- double perovskite NbAlCa2O6, 600 K: r²SCAN lattice thermal conductivity (a) 3.7 W/(m K), lattice thermal conductivity (b) 3.5 W/(m K), lattice thermal conductivity (c) 3.7 W/(m K)
- Zn2CdMgSe4 [I-42m]: r2SCAN+rVV10 (remark: without LO-TO splitting) top optical phonon 311 cm-1